Computed values

Task: estimate the HSE06 (partly with r2SCAN force constants) + T-matrix and Boltzmann transport result for a Te_C center in 4H-silicon carbide (4H, C(k) site, neutral charge state, defect concentration 1×10²⁰ cm⁻³) (remark: the same calculation in r2SCAN missed its lab check; from a small supercell, whose images affect the defect strongly).
Answer: lattice thermal conductivity at 300 K (perpendicular to c) 145 W/(m K) and lattice thermal conductivity at 300 K (along c) 131 W/(m K)